With PBEsol, we obtain for the (010) surface of MnFe2Co in Cmmm (3.9 Å film) (remark: doubtful) a net magnetic moment of 1.60 μB per atom.
Calculations on Fe3PtNi2 in Cmmm with LDA yield a net magnetic moment of 1.62 μB per atom.
Calculations on a sheet of VOClBr in Imm2 (1 layer) with vdW-DF-C09 yield a net magnetic moment of 0.25 μB per atom.
With HSEsol, we obtain for a nanosheet of BiVP2Br2 in Pm (1 layer) a net magnetic moment of 0.09 μB per atom.
Calculations on a sheet of VSnS4 in P2/m (3 layers) with PBE+D3(BJ) yield a net magnetic moment of 0.12 μB per atom.
Calculations on the (1 1 0) facet of iron monoboride in I41/amd (4.1 Å film) with r2SCAN yield a net magnetic moment of 0.98 μB per atom.
Calculations on TiVCo4Sn2 in P4/mmm with PBEsol (remark: doubtful: the smearing may have much effect on the result) yield a net magnetic moment of 0.60 μB per atom.
With PBE, we obtain for the (1 1 1) facet of L12 Fe3Pt in Pm-3m (6.4 Å film) a net magnetic moment of 2.27 μB per atom.
Calculations on Ti4Fe5CoGa2 in Amm2 with LDA yield a net magnetic moment of 0.53 μB per atom.
Calculations on Fe2Ni3 in Immm with WC yield a net magnetic moment of 1.42 μB per atom. In experiments on Fe0.4Ni0.6 (alloy, Fm-3m), the saturation moment per atom is 1.45 μB.
Calculations on RuCoNi2 in Cm with PBEsol yield a net magnetic moment of 0.53 μB per atom.
With r2SCAN, we obtain for the (1 1 0) facet of fcc cobalt (8.7 Å film) a net magnetic moment of 1.87 μB per atom.
Calculations on the (1 1 0) facet of Fe3CoNi2 in Pmmm (4.1 Å film) with PBE yield a net magnetic moment of 1.95 μB per atom.
Calculations on a nanosheet of Li2ReCl6 in R-3 (2 layers) with LDA yield a net magnetic moment of 0.33 μB per atom.
Calculations on the (110) surface of MnAu4 in I4/m (4.5 Å film) with LDA yield a net magnetic moment of 0.85 μB per atom.
Calculations on SrBaIrO4 in I4mm with PBE (remark: doubtful) yield a net magnetic moment of 0.06 μB per atom.
With optB86b-vdW, we obtain for CuAl2-type diiron boride a net magnetic moment of 1.11 μB per atom. In the lab, it shows a saturation moment per atom of 1.27 μB (CuAl2 type).
With r2SCAN, we obtain for Ti2MnOs in Fm-3m (remark: doubtful) a net magnetic moment of 0.18 μB per atom.
Calculations on the (1 1 0) facet of α-iron (5.9 Å film) with PBEsol yield a net magnetic moment of 2.52 μB per atom.
With r2SCAN, we obtain for FeCo2Pd3 in Cm a net magnetic moment of 1.33 μB per atom.
With r2SCAN, we obtain for the (100) surface of Mn2SiGe in P21 (13.8 Å film) a net magnetic moment of 1.16 μB per atom.
Calculations on TaFe3 in Fm-3m with PBEsol yield a net magnetic moment of 1.25 μB per atom.
With PBE, we obtain for the (0 1 0) facet of MnPd4Zn in P21/m (4.1 Å film) (remark: not the ground state) a net magnetic moment of 0.81 μB per atom.
With PBEsol, we obtain for the (1 1 0) facet of RuCo3Ni2 in Pmmm (6.1 Å film) a net magnetic moment of 1.00 μB per atom.